- the gas-phase ion-pair formation e⁻ + MgMe2 → MgMe⁺ + CH3⁻ + e⁻: CCSD(T)//ωB97X-D3(BJ) (remark: not checked against measurements) thermochemical threshold at 0 K 9.28 eV
- acid hydrolysis of the Ge–O bond in the SiGe cluster model GeH2(SiH3)-OH by aqueous H3O⁺, explicit solvation by 3 further H2O, 1 mol dm⁻³ etchant, by an associative mechanism: r²SCAN-D4/SMD//B3LYP-D4 (remark: this method missed its lab check; the change with temperature is unreliable) decadic logarithm of the Eyring–Polanyi rate per bond in s⁻¹ at 80 °C with etchant at 1 mol dm⁻³ 6.8, decadic logarithm of the Eyring–Polanyi rate per bond in s⁻¹ at 160 °C with etchant at 1 mol dm⁻³ 6.4